DFT results

FeNiB [Amm2], +1% uniaxial strain along [001] by MACE-MPA-0 (machine-learned potential) => energy relative to the unstrained structure 0.958 meV per atom, longitudinal stress in uniaxial tension (+) or compression (−) 3.402 GPa